{"compound": "GaAs (gallium(III) arsenide)", "system": "H-N pair (Hᵢ–N_As), charge +1, C3v symmetry, atom: the defect's N, with 1 H and 3 Ga as neighbours", "method": "r2SCAN", "largest principal self-force constant with all other atoms frozen [eV/Å²]": 43.5, "on-site force constant along the intermediate principal axis (all other atoms fixed) [eV/Å²]": 11.1, "on-site IFC (softest axis, other atoms fixed) [eV/Å²]": 11.1}
{"compound": "HfZrO4", "space_group": "Pc", "system": "N on O's site next to N on O's site, polar orthorhombic phase, Hf and Zr in alternate (001) planes, charge +4, at a 4-fold site of O, C1 symmetry, atom: the other of the defect's two N, with 1 N, 2 Hf and 1 Zr as neighbours", "method": "r2SCAN", "largest principal self-force constant with all other atoms frozen [eV/Å²]": 123.6, "on-site force constant along the intermediate principal axis (all other atoms fixed) [eV/Å²]": 14.5, "on-site IFC (softest axis, other atoms fixed) [eV/Å²]": 3.18}
{"compound": "baddeleyite (zirconium oxide)", "system": "C-C pair (C_O–C_O), charge 0, at a 4-fold site of O and a 3-fold site of O, C1 symmetry, atom: one of the defect's two C, with 1 C, 4 Zr and 1 O as neighbours", "method": "r2SCAN", "largest principal self-force constant with all other atoms frozen [eV/Å²]": 42.6, "on-site force constant along the intermediate principal axis (all other atoms fixed) [eV/Å²]": 23.6, "on-site IFC (softest axis, other atoms fixed) [eV/Å²]": 9.59}
{"compound": "β-silicon nitride", "system": "Si-B pair (Si_N–B_Si), charge +1, C1 symmetry, atom: the defect's B, with 3 N and 1 Si as neighbours", "method": "r2SCAN", "largest principal self-force constant with all other atoms frozen [eV/Å²]": 30.5, "on-site force constant along the intermediate principal axis (all other atoms fixed) [eV/Å²]": 27.2, "on-site IFC (softest axis, other atoms fixed) [eV/Å²]": 12.5}
{"compound": "β-gallia", "system": "H-C pair (Hᵢ–C_O), charge -1, at a 3-fold site of O, Cs symmetry, atom: the defect's C, with 1 H and 3 Ga as neighbours", "method": "r2SCAN", "largest principal self-force constant with all other atoms frozen [eV/Å²]": 42.1, "on-site force constant along the intermediate principal axis (all other atoms fixed) [eV/Å²]": 31.3, "on-site IFC (softest axis, other atoms fixed) [eV/Å²]": 21.3}
{"compound": "cuprite (dicopper oxide)", "system": "N-for-O substitution (N_O), charge -1, Td symmetry, atom: the defect's N, with 4 Cu as neighbours", "method": "r2SCAN", "largest principal self-force constant with all other atoms frozen [eV/Å²]": 21.7, "on-site force constant along the intermediate principal axis (all other atoms fixed) [eV/Å²]": 21.7, "on-site IFC (softest axis, other atoms fixed) [eV/Å²]": 21.5}
{"compound": "Si (silicon)", "system": "N-Ge pair (N_Si–Ge_Si), charge -1, C3v symmetry, atom: the defect's N, with 3 Si as neighbours", "method": "r2SCAN", "largest principal self-force constant with all other atoms frozen [eV/Å²]": 19.9, "on-site force constant along the intermediate principal axis (all other atoms fixed) [eV/Å²]": 19.2, "on-site IFC (softest axis, other atoms fixed) [eV/Å²]": 4.52}
{"compound": "monoclinic HfO2", "space_group": "P21/c", "system": "N on O's site, charge +4, at a 3-fold site of O, C1 symmetry, atom: the defect's N, with 2 O and 3 Hf as neighbours", "method": "r2SCAN", "largest principal self-force constant with all other atoms frozen [eV/Å²]": 42.3, "on-site force constant along the intermediate principal axis (all other atoms fixed) [eV/Å²]": 29.3, "on-site IFC (softest axis, other atoms fixed) [eV/Å²]": 5.09}
{"compound": "HfSiO₄ (hafnium orthosilicate)", "space_group": "I4₁/amd, no. 141", "system": "H-vacancy pair (Hᵢ–V_Hf), charge -1, C1 symmetry, atom: the defect's H, with 1 O as neighbours", "method": "r2SCAN", "remark": "further local modes may be missing", "largest principal self-force constant with all other atoms frozen [eV/Å²]": 43.3, "on-site force constant along the intermediate principal axis (all other atoms fixed) [eV/Å²]": 2.82, "on-site IFC (softest axis, other atoms fixed) [eV/Å²]": 1.23, "ΔZPE (H − D, harmonic approximation) [meV]": 86}
{"compound": "4H-silicon carbide", "system": "F-B pair (Fᵢ–B_C), 4H polytype, charge 0, Cs symmetry, atom: the defect's B, with 1 F and 3 Si as neighbours", "method": "r2SCAN", "largest principal self-force constant with all other atoms frozen [eV/Å²]": 29.1, "on-site force constant along the intermediate principal axis (all other atoms fixed) [eV/Å²]": 28.4, "on-site IFC (softest axis, other atoms fixed) [eV/Å²]": 19.7}
{"compound": "low quartz (silicon dioxide)", "system": "C-Al pair (C_Si–Al_Si), charge -1, C1 symmetry, atom: the defect's C, with 4 O as neighbours", "method": "r2SCAN", "largest principal self-force constant with all other atoms frozen [eV/Å²]": 49.0, "on-site force constant along the intermediate principal axis (all other atoms fixed) [eV/Å²]": 36.3, "on-site IFC (softest axis, other atoms fixed) [eV/Å²]": 32.3}
{"compound": "MgO", "space_group": "Fm-3m", "system": "B on Mg's site next to Ti on Mg's site, charge +2, C1 but nearly Cs symmetry, atom: the defect's B, with 3 O and 3 Mg as neighbours", "method": "r2SCAN", "largest principal self-force constant with all other atoms frozen [eV/Å²]": 41.7, "on-site force constant along the intermediate principal axis (all other atoms fixed) [eV/Å²]": 40.9, "on-site IFC (softest axis, other atoms fixed) [eV/Å²]": 17.4}
{"compound": "AlN (aluminum nitride)", "system": "H-B pair (Hᵢ–B_Al), charge +1, Cs symmetry, atom: the defect's B, with 3 N and 1 H as neighbours", "method": "r2SCAN", "largest principal self-force constant with all other atoms frozen [eV/Å²]": 26.3, "on-site force constant along the intermediate principal axis (all other atoms fixed) [eV/Å²]": 26.0, "on-site IFC (softest axis, other atoms fixed) [eV/Å²]": 19.1}
{"compound": "bixbyite indium sesquioxide", "system": "O-H pair (Oᵢ–Hᵢ), charge -1, C3 symmetry, atom: the defect's H, with 1 O as neighbours", "method": "r2SCAN", "largest principal self-force constant with all other atoms frozen [eV/Å²]": 47.7, "on-site force constant along the intermediate principal axis (all other atoms fixed) [eV/Å²]": 2.83, "on-site IFC (softest axis, other atoms fixed) [eV/Å²]": 2.74, "ΔZPE (H − D, harmonic approximation) [meV]": 94}
{"compound": "alpha-Al2O3", "space_group": "R-3c", "system": "Hf on Al's site next to interstitial H, charge -1, C1 but nearly C3 symmetry, atom: the defect's H, with 1 Al, 1 Hf and 2 O as neighbours", "method": "r2SCAN", "largest principal self-force constant with all other atoms frozen [eV/Å²]": 20.5, "on-site force constant along the intermediate principal axis (all other atoms fixed) [eV/Å²]": 5.10, "on-site IFC (softest axis, other atoms fixed) [eV/Å²]": 4.90, "ΔZPE (H − D, harmonic approximation) [meV]": 84}
{"compound": "Si2N2O", "space_group": "Cmc21", "system": "P on Si's site next to interstitial H, charge 0, C1 symmetry, atom: the defect's H, with 1 P as neighbours", "method": "r2SCAN", "largest principal self-force constant with all other atoms frozen [eV/Å²]": 19.7, "on-site force constant along the intermediate principal axis (all other atoms fixed) [eV/Å²]": 7.06, "on-site IFC (softest axis, other atoms fixed) [eV/Å²]": 5.52, "ΔZPE (H − D, harmonic approximation) [meV]": 88}